Crystal & Symmetry & System & Method & Remark & Result \\
\hline
the gas-phase ion-pair formation e⁻ + ZnCl(Me-amd) → ZnCl⁻ + Me-amd⁺ (rearranged) + e⁻ & - & Me-amd: N,N'-dimethylacetamidinato & r2SCAN-D4//ωB97X-D3(BJ) & not checked against measurements & thermochemical threshold energy at 0 K 9.72 eV \\
Si$_{22}$C$_{22}$O$_{33}$H$_{66}$ supercell representing low-k OSG (SiCOH) with one terminal methyl per Si & - & one triplet O2 molecule, energetically preferred site in one glass model, centered 1.1 Å from the nearest atom of the unperturbed network, closest approach O–H at 2.60 Å, guest at rest & r2SCAN+rVV10 & the glass is a bond-switching model; the search can miss sites where the gas takes an electron or reacts & harmonic wavenumber of the guest with the glass held still (highest mode) 1640 cm-1; harmonic wavenumber of the guest with the glass held still (2nd highest mode) 110 cm-1; harmonic wavenumber of the guest with the glass held still (3rd highest mode) 90 cm-1; harmonic wavenumber of the guest with the glass held still (4th highest mode) 80 cm-1; harmonic wavenumber of the guest with the glass held still (5th highest mode) 50 cm-1; harmonic wavenumber of the guest with the glass held still (6th highest mode) 50 cm-1 \\
a proton bound to O at the 180° domain wall on (100) in tetragonal BaTiO3 & - & with a and b clamped to SrTiO3, charge +1, defect at (0.5, 0.5, 0) of the non-polar parent's cell, one defect per 65 Å² of wall, wall moving held flat & r2SCAN+rVV10 & not checked against measurements; uncorrected for its images' field, which can attract the wall & barrier for the wall to step through the defect (easier direction) 0.166 eV; barrier for the wall to step through the defect (harder direction) 0.172 eV; highest overall climb for the wall to pass the defect (easier direction) 0.326 eV; highest overall climb for the wall to pass the defect (harder direction) 0.327 eV \\
HCl adsorbed on bare α-MoO3(010) & - & coverage 0.77 per nm², intact & RPBE-D3//r2SCAN+rVV10 & not checked against measurements & adsorption energy (negative if bound) -0.15 eV \\
Rh & Fm$\bar{3}$m & Bi$_{Rh}$ defect & PBEsol + defect scattering theory & - & residual resistivity in the dilute limit 3.75 μΩ cm per at.% \\
homogeneous gas-phase silylation step SiHCl$_{3}$ + Si$_{2}$H$_{6}$ → SiH$_{3}$SiCl$_{3}$ + SiH$_{4}$ & - & - & PBE0-D3(BJ)//ωB97X-D3(BJ) & not checked against measurements & activation enthalpy at 298 K (from separated reactants, singlet path) 232.7 kJ/mol \\
amorphous phase of In-Ga-Zn-O with 2:3:1 cation stoichiometry & - & O atom (bonded to 3 Ga at 1.80 to 1.90 Å), pristine structure from quench run 1 & HSE06 on r2SCAN geometries & such values missed their lab check; a learned potential made the glass & quadrupole coupling C_Q of ¹⁷O 5.38 MHz \\
gas-phase reaction CH3CH2SH + Si(OH)3(Si(OH)3) → SiH(OH)3 + Si(OH)3(SCH2CH3) & - & second reactant: a molecular model of an oxygen vacancy, which is an Si-Si bond; surface modeled: silica & transition-state theory with Eckart tunneling on PBE0-D3(BJ)//ωB97X-D3(BJ) & not checked against measurements & log10 of the rate constant in cm³ molecule⁻¹ s⁻¹ (100 °C, high-pressure limit) -37.9; log10 of the rate constant in cm³ molecule⁻¹ s⁻¹ (200 °C, high-pressure limit) -33.3; log10 of the rate constant in cm³ molecule⁻¹ s⁻¹ (300 °C, high-pressure limit) -30.2; log10 of the rate constant in cm³ molecule⁻¹ s⁻¹ (400 °C, high-pressure limit) -28.1 \\
In-Zn-O in the amorphous phase (In:Zn at. ratio 1:5) & - & O atom (bonded to 1 In and 3 Zn at 2.01 to 2.15 Å), pristine structure from quench run 2 & HSE06 on r2SCAN geometries & such values missed their lab check; a learned potential made the glass & quadrupole coupling C_Q of ¹⁷O -1.40 MHz \\
gas-phase dissociative ionization e⁻ + AlF3(NHMe2) → AlF3⁺ + HNMe2 + 2 e⁻ & - & - & B2GP-PLYP-D3(BJ)//ωB97X-D3(BJ) & not checked against measurements & thermochemical threshold energy at 0 K 16.34 eV \\
amorphous silicon oxycarbide with 9% C and no H (modelled as Si42C10O64) & - & reaction Si-O + H2O → Si-OH + H-O of one molecule with one Si-O bond, at one 1.67 Å bond picked for a low transition state, with the attacked Si bonded to 4 O, and the leaving O to 2 Si at an angle of 133° to the bond & r2SCAN on r2SCAN+rVV10 geometries & barely checked against measurements; the glass is a bond-switching model; other bonds change too; probably about 0.2 eV too low, to judge by coupled cluster on molecules; includes the molecule's move from another atom, where it may react more easily & activation barrier (from the molecule's lowest state beside the bond) 0.67 eV \\
aqueous cleavage of the B-N bond of B(OH)2-NHB(NH2)2 (a cluster model of boron nitride) by OH⁻ & - & microsolvated by 3 extra waters, 1 mol/L etchant, associative route & LC-ωPBE-D3(BJ)/SMD//B3LYP-D4 & this method missed its lab check & Gibbs energy of the product complex relative to the separated reactants (25 °C) -16.9 kJ/mol \\
elementary step CH$_{3}$C(NH)NH$_{2}$* → CH$_{3}$C(N)NH$_{2}$* + H* at the Al/Co-terminated (110) surface of CoAl & - & - & rev-vdW-DF2 & - & N-H distance in the transition state (breaking bond) 1.35 Å; magnitude of the transition state's imaginary frequency (rigid slab) 975 cm-1; net Bader charge on the adsorbate in the transition state -1.04 e; zero-point correction to the forward barrier -0.19 eV \\
Hf(OEt)4 adsorbed on amorphous SiO2 with 2.1 OSiMe3 and 2.1 OH per nm² & - & molecular adsorption, coverage 0.69 nm⁻² & r2SCAN+rVV10 & one small patch, and a learned potential made the glass; the surface is metastable, as it has a lower form & deformation energy of the surface 0.27 eV; deformation energy of the adsorbate 0.48 eV; interaction energy of the deformed adsorbate and surface -2.10 eV; nonlocal dispersion term of the adsorption energy -1.02 eV \\
elementary step Mo(C$_{6}$H$_{6}$)* + * → Mo* + C$_{6}$H$_{6}$* on Mo(111) & - & - & harmonic transition-state theory on r2SCAN+rVV10//rev-vdW-DF2 & the same calculation in rev-vdW-DF2 missed its lab check on barriers; the saddle has no imaginary mode on a rigid slab; an earlier saddle may be higher & log10 of the forward rate constant in s⁻¹ (200 °C) 3.6; log10 of the forward rate constant in s⁻¹ (300 °C) 5.1; log10 of the forward rate constant in s⁻¹ (400 °C) 6.2; log10 of the backward rate constant in s⁻¹ (300 °C, per site at unit coverages) 8.5 \\
pair of neutral Ca and Zn atoms in vacuum & - & in the lowest electronic state located & scalar-relativistic r2SCAN & - & energy of the next electron configuration found above the lowest (0.25 Å apart) 0.85 eV; energy of the next electron configuration found above the lowest (0.45 Å apart) 0.59 eV; energy of the next electron configuration found above the lowest (0.5 Å apart) 0.64 eV; energy of the next electron configuration found above the lowest (1.3 Å apart) 0.97 eV; energy of the next electron configuration found above the lowest (1.4 Å apart) 0.82 eV; energy of the next electron configuration found above the lowest (1.5 Å apart) 0.65 eV \\